Calculated properties

compound & system & functional & remark & result \\
\hline
amorphous phase of HfSiO$_4$ & reaction Hf-O + HCl → Hf-Cl + H-O of one molecule with one Hf-O bond, one site selected for low TS energy, d(Hf–O) = 2 Å, ∠Hf–O–Si = 164°, attacked Hf with 6 O neighbors, leaving O with 1 Si and 1 Hf & r2SCAN+rVV10 & this method missed its lab check on reaction energies; a learned potential made the glass; other bonds change too; the search is unsure in glasses with a metal; the molecule falls apart with no barrier; the attacked bond doesn't fully break & ΔE$_r$ with respect to the isolated gas molecule and the empty glass host (exothermic if < 0) -1.00 eV \\
wurtzite-type AlN with zinc substituted on 16.7% and silicon on 16.7% of the cation sites & (0001) film, equibiaxial strain +3%, one SQS realization (Al$_{32}$Zn$_8$Si$_8$N$_{48}$), single polarization domain & PBEsol & not checked against measurements & stiffness tensor element c$_{11}$ 308 GPa; stiffness tensor element c$_{12}$ 91 GPa; stiffness tensor element c$_{13}$ 100 GPa; stiffness tensor element c$_{33}$ 285 GPa; stiffness tensor element c$_{44}$ 108 GPa \\